First-principles data

crystal & symmetry & case & functional & remark & Fermi-contact hyperfine coupling a for silicon-29 [MHz] & ²⁹Si dipolar hyperfine coupling T (A∥ = a$_{iso}$ + 2T) [MHz] \\
\hline
4H-SiC & P63mc & Hg on Si's site, 4H polytype, charge -1, spin 1/2, on the hexagonal site of Si, about C1 symmetry, nucleus: Si with 4 C at 1.85 to 1.90 Å, 5.01 Å from the atom with the most spin & HSE06 & rough, as it's sensitive to the k-mesh; the isotropic part lacks core polarization & 15.5 & -1.41 \\
diamond cubic Si & - & N–Se complex (N$_{Si}$–Se$_{Si}$), charge 0, spin 1/2, about C3v symmetry, nucleus: Si with 1 N at 1.83 Å and 3 Si at 2.36 to 2.43 Å, 4.62 Å from the atom with the most spin, mean of 3 alike & PBEsol on HSE06 geometries & the cell is far too small for this state; sensitive to the k-mesh; rough, as it's sensitive to the k-mesh; the isotropic part lacks core polarization & -3.79 & -1.23 \\
low quartz (SiO$_2$) & - & Al–Sn complex (Al$_{Si}$–Sn$_{Si}$), charge +1, spin 1, about C1 symmetry, nucleus: Si with 4 O at 1.59 to 1.68 Å, 4.39 Å from the atom with the most spin & r²SCAN on HSE06 geometries & HSE06, which gave the structure, may spread the hole too far; the isotropic part lacks core polarization & 13.0 & -0.23 \\
beta-Si$_3$N$_4$ & - & C–Hf complex (C$_{Si}$–Hf$_{Si}$), charge +1, spin 1/2, about C1 symmetry, nucleus: Si with 4 N at 1.70 to 1.77 Å, 3.28 Å from the atom with the most spin & PBEsol on HSE06 geometries & the isotropic part lacks core polarization & 5.03 & -0.64 \\
theta-Al$_2$O$_3$ & - & Mg–Si complex (Mg$_{Al}$–Si$_{Al}$), charge -1, spin 1/2, on the Al site with 4 O at a mean 1.77 Å and the Al site with 6 O at a mean 1.93 Å, about C1 symmetry, nucleus: Si with 4 O at 1.68 to 1.77 Å, part of the defect and with the most spin & r²SCAN on HSE06 geometries & this charge is never the stable one; the isotropic part lacks core polarization & -666 & -36.6 \\
β-Ga$_2$O$_3$ & C2/m & Be–Si complex (Be$_{Ga}$–Si$_{Ga}$), charge +1, spin 1/2, on the Ga site with 4 O at a mean 1.84 Å and the Ga site with 4 O at a mean 1.84 Å, about Cs symmetry, nucleus: Si with 4 O at 1.64 to 1.65 Å, part of the defect, 3.22 Å from the atom with the most spin & DD-PBE0 on HSE06 geometries & the isotropic part lacks core polarization & 0.77 & -0.48 \\
zircon-type ZrSiO$_4$ & - & P substituting for Si (P$_{Si}$), charge 0, spin 1/2, about Cs symmetry, nucleus: Si with 4 O at 1.61 to 1.63 Å, 3.67 Å from the atom with the most spin, mean of 2 alike & HSE06 & this charge is never the stable one; the isotropic part lacks core polarization & -0.07 & -0.58 \\
zinc-blende SiGe & F-43m & Sn on Ge's site next to a vacancy of Si, an ordered alloy, charge +1, spin 1/2, about Cs symmetry, nucleus: Si with 4 Ge at 2.39 to 2.42 Å, 6.01 Å from the atom with the most spin, mean of 2 alike & r²SCAN on HSE06 geometries & sensitive to the k-mesh; the isotropic part lacks core polarization & -5.96 & -3.13 \\